Simulation summary

Crystal, Symmetry, Method, Result
C₁₈H₃₂CdN₆O₆S₂, P1̄, r²SCAN+rVV10, mean Bader effective charge QB of N -1.14 e; mean Bader effective charge QB of H 0.16 e; mean Bader effective charge QB of Cd 1.20 e; mean Bader effective charge QB of C 0.11 e; mean Bader effective charge QB of O -1.41 e; mean Bader effective charge QB of S 3.41 e
Rb₂W₂O₃(O₂)₄·3H₂O, P1̄, r2SCAN, mean Bader effective charge QB of Rb 0.91 e; mean Bader effective charge QB of W 3.02 e; mean Bader effective charge QB of O -0.83 e; mean Bader effective charge QB of H 0.63 e
Cs₂RbVCl₆, Fm3̄m, r²SCAN+U+rVV10, mean Bader effective charge QB of Cs 0.89 e; mean Bader effective charge QB of Rb 0.84 e; mean Bader effective charge QB of V 1.80 e; mean Bader effective charge QB of Cl -0.74 e
arsenic triselenide, R3̄m, r²SCAN+rVV10, mean Bader effective charge QB of As 0.61 e; mean Bader effective charge QB of Se -0.41 e